{"formula": "heavily doped GaAs (F-43m) with 3.12% substitution of As by O ([O] = 6.9×10²⁰ cm⁻³)", "case": "periodic dopants in the neutral charge state, lattice vectors of the r2SCAN-relaxed undoped host, spin-orbit effects omitted", "xc": "LAK on r2SCAN geometries", "remark": "not checked against measurements; its carriers are neither clearly free nor bound", "E_V(doped) − E_V(undoped) with the host cores aligned [eV]": -0.073, "retained spectral weight at the valence band maximum (VBM) [%]": 92, "projection of the VBM state onto O [%]": 1.1}
{"formula": "Si3Ge:C (P-4m2, [C] = 2.5×10²⁰ cm⁻³, 2.08% of Ge sites)", "case": "ordered alloy, neutral dopants in a periodic supercell, undoped r2SCAN lattice parameters, without SOC", "xc": "TASK on r2SCAN geometries", "remark": "not checked against measurements", "E_V(doped) − E_V(undoped) with the host cores aligned [eV]": -0.005, "retained spectral weight at the valence band maximum (VBM) [%]": 98, "projection of the VBM state onto C [%]": 0.4, "host-core-aligned shift of the conduction band minimum (CBM) with doping [eV]": 0.001, "CBM spectral weight [%]": 98, "percentage contribution of carbon to the conduction band minimum (CBM) [%]": 0.6}
{"formula": "2H-WS2 (P63/mmc) with Nb on 4.17% of the W sites (7.7×10²⁰ cm⁻³)", "case": "bulk layered crystal, periodic array of neutral dopants, at the undoped r2SCAN+rVV10 lattice, no spin-orbit coupling", "xc": "TASK on r2SCAN+rVV10 geometries", "remark": "not checked against measurements", "E_V(doped) − E_V(undoped) with the host cores aligned [eV]": 0.091, "retained spectral weight at the valence band maximum (VBM) [%]": 97, "projection of the VBM state onto Nb [%]": 3.8, "host-core-aligned shift of the conduction band minimum (CBM) with doping [eV]": 0.031, "CBM spectral weight [%]": 96, "percentage contribution of niobium to the conduction band minimum (CBM) [%]": 0.8}
{"formula": "β-Ga2O3 (C2/m) with Sc on 1.67% of the Ga sites (6.3×10²⁰ cm⁻³)", "case": "periodic array of neutral dopants, site beside 6 O, at the undoped r2SCAN lattice, no spin-orbit coupling", "xc": "LAK on r2SCAN geometries", "remark": "not checked against measurements", "E_V(doped) − E_V(undoped) with the host cores aligned [eV]": -0.007, "retained spectral weight at the valence band maximum (VBM) [%]": 99, "projection of the VBM state onto Sc [%]": 0.1, "host-core-aligned shift of the conduction band minimum (CBM) with doping [eV]": 0.057, "CBM spectral weight [%]": 98, "percentage contribution of scandium to the conduction band minimum (CBM) [%]": 0.3}
{"formula": "3C polytype of SiC (F-43m) with indium substituting for 3.7% of the carbon at a dopant density of 1.8×10²¹ cm⁻³", "case": "periodic dopants in the neutral charge state, lattice vectors of the r2SCAN-relaxed undoped host, spin-orbit effects omitted", "xc": "r²SCAN", "remark": "not checked against measurements", "E_V(doped) − E_V(undoped) with the host cores aligned [eV]": -0.253, "retained spectral weight at the valence band maximum (VBM) [%]": 79, "projection of the VBM state onto In [%]": 0.9, "minority-minus-majority spin splitting of the valence band maximum (VBM) [eV]": 0.004, "host-core-aligned shift of the conduction band minimum (CBM) with doping [eV]": 0.022, "CBM spectral weight [%]": 89}
{"formula": "P42/mnm phase of SnO2 containing 1.7×10²¹ chlorine atoms per cm³ in place of 3.12% of its oxygen atoms", "case": "periodic neutral dopants on C_2v sites, pristine r2SCAN cell, no SOC", "xc": "TASK on r2SCAN geometries", "remark": "not checked against measurements; another form is close in energy, and other methods may prefer it", "E_V(doped) − E_V(undoped) with the host cores aligned [eV]": -0.031, "retained spectral weight at the valence band maximum (VBM) [%]": 94, "projection of the VBM state onto Cl [%]": 2.1, "host-core-aligned shift of the conduction band minimum (CBM) with doping [eV]": -0.078, "CBM spectral weight [%]": 97, "percentage contribution of chlorine to the conduction band minimum (CBM) [%]": 1.6}
{"formula": "Mo-doped β-Ga2O3 (C2/m, 4.17% of Ga sites substituted, 1.6×10²¹ cm⁻³)", "case": "periodically repeated neutral dopants, site with 6 O neighbors, r2SCAN lattice constants of the pristine host, no SOC", "xc": "HSE06 on r2SCAN geometries", "remark": "not checked against measurements", "E_V(doped) − E_V(undoped) with the host cores aligned [eV]": -0.032, "retained spectral weight at the valence band maximum (VBM) [%]": 98, "projection of the VBM state onto Mo [%]": 0.1, "minority-minus-majority spin splitting of the valence band maximum (VBM) [eV]": 0.028, "host-core-aligned shift of the conduction band minimum (CBM) with doping [eV]": 0.128, "CBM spectral weight [%]": 97}
{"formula": "SiGe (F-43m) with Al on 0.926% of the Ge sites (2.2×10²⁰ cm⁻³)", "case": "ordered alloy, periodic array of neutral dopants, at the undoped r2SCAN lattice, no spin-orbit coupling", "xc": "r²SCAN", "remark": "not checked against measurements", "E_V(doped) − E_V(undoped) with the host cores aligned [eV]": 0.036, "retained spectral weight at the valence band maximum (VBM) [%]": 98, "projection of the VBM state onto Al [%]": 0.8, "host-core-aligned shift of the conduction band minimum (CBM) with doping [eV]": 0.015, "CBM spectral weight [%]": 99, "percentage contribution of aluminum to the conduction band minimum (CBM) [%]": 0.2}
{"formula": "heavily lutetium-doped In2O3 (Ia-3) with 6.25% indium-site substitution (1.9×10²¹ cm⁻³)", "case": "neutral impurity under periodic boundary conditions, site surrounded by 6 O, site-symmetry group 2, cell held at the undoped r2SCAN lattice, without spin-orbit coupling", "xc": "HSE06 on r2SCAN geometries", "remark": "not checked against measurements; another form is close in energy, and other methods may prefer it", "E_V(doped) − E_V(undoped) with the host cores aligned [eV]": -0.021, "retained spectral weight at the valence band maximum (VBM) [%]": 94, "projection of the VBM state onto Lu [%]": 0.2, "host-core-aligned shift of the conduction band minimum (CBM) with doping [eV]": 0.173, "CBM spectral weight [%]": 97, "percentage contribution of lutetium to the conduction band minimum (CBM) [%]": 2.0}
{"formula": "3C polytype of SiC (F-43m) with antimony substituting for 6.25% of the carbon at a dopant density of 3.0×10²¹ cm⁻³", "case": "periodic dopants in the neutral charge state, lattice vectors of the r2SCAN-relaxed undoped host, spin-orbit effects omitted", "xc": "HSE06 on r2SCAN geometries", "remark": "not checked against measurements", "E_V(doped) − E_V(undoped) with the host cores aligned [eV]": 0.656, "retained spectral weight at the valence band maximum (VBM) [%]": 53, "projection of the VBM state onto Sb [%]": 31, "host-core-aligned shift of the conduction band minimum (CBM) with doping [eV]": -0.318, "CBM spectral weight [%]": 96, "percentage contribution of antimony to the conduction band minimum (CBM) [%]": 8.2}
{"formula": "3C polytype of SiC (F-43m) in which gallium substitutes for 1.56% of the carbon atoms (7.6×10²⁰ dopants per cm³)", "case": "periodic dopants in the neutral charge state, lattice vectors of the r2SCAN-relaxed undoped host, spin-orbit effects omitted", "xc": "LAK on r2SCAN geometries", "remark": "not checked against measurements", "E_V(doped) − E_V(undoped) with the host cores aligned [eV]": -0.116, "retained spectral weight at the valence band maximum (VBM) [%]": 83, "projection of the VBM state onto Ga [%]": 1.0, "minority-minus-majority spin splitting of the valence band maximum (VBM) [eV]": 0.013, "host-core-aligned shift of the conduction band minimum (CBM) with doping [eV]": 0.002, "CBM spectral weight [%]": 98}
{"formula": "Si3Ge:In (P-4m2, 12.5% of Ge sites, [In] = 1.5×10²¹ cm⁻³)", "case": "ordered alloy, neutral dopants in a periodic supercell, undoped r2SCAN lattice parameters, without SOC", "xc": "LAK on r2SCAN geometries", "remark": "not checked against measurements", "E_V(doped) − E_V(undoped) with the host cores aligned [eV]": 0.312, "retained spectral weight at the valence band maximum (VBM) [%]": 84, "projection of the VBM state onto In [%]": 11, "host-core-aligned shift of the conduction band minimum (CBM) with doping [eV]": 0.114, "CBM spectral weight [%]": 96, "percentage contribution of indium to the conduction band minimum (CBM) [%]": 4.9}
{"formula": "F-43m GaAs with [N_As] = 1.4×10²¹ cm⁻³ (6.25% of As sites)", "case": "periodic dopants in the neutral charge state, lattice vectors of the r2SCAN-relaxed undoped host, spin-orbit effects omitted", "xc": "TASK on r2SCAN geometries", "remark": "not checked against measurements", "E_V(doped) − E_V(undoped) with the host cores aligned [eV]": -0.075, "retained spectral weight at the valence band maximum (VBM) [%]": 90, "projection of the VBM state onto N [%]": 2.6, "host-core-aligned shift of the conduction band minimum (CBM) with doping [eV]": -0.820, "CBM spectral weight [%]": 71, "percentage contribution of nitrogen to the conduction band minimum (CBM) [%]": 6.8}
{"formula": "heavily Si-doped ZnO (P6₃mc) at a doping level of 8.8×10²⁰ cm⁻³ (2.08% of Zn replaced)", "case": "periodic dopants in the neutral charge state, lattice vectors of the r2SCAN-relaxed undoped host, spin-orbit effects omitted", "xc": "r²SCAN", "remark": "not checked against measurements", "E_V(doped) − E_V(undoped) with the host cores aligned [eV]": -0.023, "retained spectral weight at the valence band maximum (VBM) [%]": 85, "projection of the VBM state onto Si [%]": 0.0, "host-core-aligned shift of the conduction band minimum (CBM) with doping [eV]": -0.089, "CBM spectral weight [%]": 98, "percentage contribution of silicon to the conduction band minimum (CBM) [%]": 0.7}
{"formula": "hexagonal SiC (4H, P6₃mc) with 3.0×10²¹ Al atoms/cm³ occupying 6.25% of the C positions", "case": "neutral impurity under periodic boundary conditions, hexagonal-layer site surrounded by 4 Si, site-symmetry group 3m, cell held at the undoped r2SCAN lattice, without spin-orbit coupling", "xc": "HSE06 on r2SCAN geometries", "remark": "not checked against measurements; another form is close in energy, and other methods may prefer it", "E_V(doped) − E_V(undoped) with the host cores aligned [eV]": -0.287, "retained spectral weight at the valence band maximum (VBM) [%]": 69, "projection of the VBM state onto Al [%]": 0.3, "minority-minus-majority spin splitting of the valence band maximum (VBM) [eV]": 0.014}
{"formula": "ZnO (P63mc) at a doping level of 1.2×10²¹ cm⁻³ (2.78% substitution of Zn by Al)", "case": "periodic dopants in the neutral charge state, lattice vectors of the r2SCAN-relaxed undoped host, spin-orbit effects omitted", "xc": "HSE06 on r2SCAN geometries", "remark": "not checked against measurements", "E_V(doped) − E_V(undoped) with the host cores aligned [eV]": -0.037, "retained spectral weight at the valence band maximum (VBM) [%]": 89, "projection of the VBM state onto Al [%]": 0.1, "host-core-aligned shift of the conduction band minimum (CBM) with doping [eV]": -0.165, "CBM spectral weight [%]": 100, "percentage contribution of aluminum to the conduction band minimum (CBM) [%]": 1.0}